Calculated properties

| crystal | symmetry | system | theory | Tc (anisotropic Eliashberg, r2SCAN, any SOC correction included) [K] |
|---|---|---|---|---|
| cubic MgCu4In intermetallic | #216 | - | anisotropic Eliashberg theory in r2SCAN | 0.1 |
| cubic Sc4ZnAl3 intermetallic | #229 | spin-orbit: if heavy | anisotropic Eliashberg theory in r2SCAN | 0.0 |
| hexagonal Ti3SiN2 | #194 | - | anisotropic Eliashberg theory in r2SCAN | 3.6 |
| hexagonal Ti2GeN | #194 | - | anisotropic Eliashberg theory in r2SCAN | 1.8 |
| pyrite-type RhSe2 | - | - | anisotropic Eliashberg theory in r2SCAN | 10.9 |
| monoclinic Li5Ag intermetallic | #12 | - | anisotropic Eliashberg theory in r2SCAN | 0.5 |